{"compound": "CdSiAs2", "space_group": "R3m, no. 160", "experimental value": "CdSiAs2 (chalcopyrite, I-42d): band gap 1.55 eV", "method": "GGA-PBE", "calculated band gap [eV]": 0.00}
{"compound": "YGaN2", "space_group": "P4/mmm, no. 123", "system": "cell parameters taken from YInN2", "method": "LDA (VWN)", "calculated band gap [eV]": 0.00}
{"compound": "Tl2CO", "space_group": "P3m1, no. 156", "method": "DFT-LDA", "calculated band gap [eV]": 0.00}
{"compound": "monoclinic Ga2O3", "experimental value": "band gap 4.8 eV (approximate)", "method": "PBE0@PBE", "calculated band gap [eV]": 4.75}